HSE run on hexagonal Y3RuSn3Ge2 [P-62m, hexagonal], -1.5% uniaxial strain parallel to [1-100] finished: calculated energy band gap = 0.00 eV
HSE03 run on tetragonal AuGaSnSe4 [I-4, tetragonal] finished: calculated minimum vertical band gap = 1.180 eV